Computed values

With r2SCAN, we obtain for the point defect W_Si in HfSiO₄ in I4₁/amd, tetragonal (on 1 of 8 sublattice sites) a total magnetization of the cell of 2 μB.

Calculations on Se substituting for Cl (site 1 of 3) in CsCaMnCl6 in C2 (1 in 18) with r2SCAN yield a total magnetization of the cell of 11 μB and a max. atomic spin moment m_s of 4.175 μB.

With MS0, we obtain for the point defect Te_Bi in rhombohedral BiFeO₃ in R3c, rhombohedral (on 1 of 6 sublattice sites) (remark: doubtful) a total magnetization of the cell of 0.315 μB and a max. atomic spin moment m_s of 3.986 μB.

Calculations on the point defect W_Nb in Cs₂AgNbSe₄ in Fddd, orthorhombic (on 1 of 4 sublattice sites) with r2SCAN yield a total magnetization of the cell of 1 μB and a max. atomic spin moment m_s of 0.611 μB.

With rMS-RPBEl, we obtain for the point defect Sb_Se (site 4 of 4) in BeZn₃Se₄ in R3m, rhombohedral (on 1 of 16 sublattice sites) (remark: doubtful: the moment doesn't fit the electron count, so bands are partly filled on this k-mesh) a total magnetization of the cell of 0.556 μB and a max. atomic spin moment m_s of 0.130 μB.

With PBEsol, we obtain for the neutral point defect Al_Ga in MnGaAlO₄ in Cmcm, orthorhombic (calculated in a cell of 28 atoms) (remark: not the ground state) a total magnetization of the cell of 20 μB and a max. atomic spin moment m_s of 4.325 μB.

Calculations on P substituting for S (site 3 of 3) in Zn5S3Te2 in R3m (1 in 12) with r2SCAN (remark: doubtful: the moment doesn't fit the electron count, so bands are partly filled on this k-mesh) yield a total magnetization of the cell of 0.555 μB and a max. atomic spin moment m_s of 0.056 μB.

With BEEF-vdW, we obtain for the point defect Al_Mn in alpha-PbO2-type MnF₂ (on 1 of 8 sublattice sites) (remark: doubtful: the moment doesn't fit the electron count, so bands are partly filled on this k-mesh) a total magnetization of the cell of 4.689 μB and a max. atomic spin moment m_s of 4.546 μB.

With MVS, we obtain for the point defect Ru_Ta in BaTa₂O₆ in P-31m, trigonal (16.7% Ru-doped) a total magnetization of the cell of 3.004 μB and a max. atomic spin moment m_s of 2.200 μB.

With r2SCAN, we obtain for Mg substituting for In in spinel CdIn2O4 in Fd-3m (6.25% Mg) a total magnetization of the cell of 1 μB and a max. atomic spin moment m_s of 0.076 μB.

Calculations on a neutral Ba interstitial in Ba2VPO7 in Cm (33-atom cell) with r2SCAN yield a total magnetization of the cell of 2 μB and a max. atomic spin moment m_s of 0.725 μB.

With r2SCAN, we obtain for the point defect F_O (4-fold site) in LiO₂ in P2₁/c, monoclinic (on 1 of 32 sublattice sites) (remark: doubtful: the moment doesn't fit the electron count, so bands are partly filled on this k-mesh) a total magnetization of the cell of 1.218 μB and a max. atomic spin moment m_s of 0.409 μB.

With LDA, we obtain for the point defect Sb_S (next to 1 Pt and 2 Zr) in ZrPt₂S₂Se₄ in Cm, monoclinic (12.5% Sb-doped) (remark: doubtful) a total magnetization of the cell of 0.015 μB and a max. atomic spin moment m_s of 0.003 μB.

Calculations on a neutral vanadium-on-Fe antisite in wolframite-type FeVO₄ (calculated in a cell of 24 atoms) with r2SCAN+rVV10 (remark: not the ground state; doubtful: the moment doesn't fit the electron count, so bands are partly filled on this k-mesh) yield a total magnetization of the cell of 15.89 μB and a max. atomic spin moment m_s of 3.904 μB.

With r2SCAN, we obtain for the point defect Ru_V in gurimite (Ba₃V₂O₈) (on 1 of 8 sublattice sites) a total magnetization of the cell of 1 μB and a max. atomic spin moment m_s of 0.475 μB.

Calculations on the point defect Re_Ag in chalcopyrite AgInTe₂ (on 1 of 10 sublattice sites) with r2SCAN+D3(BJ) (remark: doubtful: the moment doesn't fit the electron count, so bands are partly filled on this k-mesh) yield a total magnetization of the cell of 1.75 μB and a max. atomic spin moment m_s of 0.881 μB.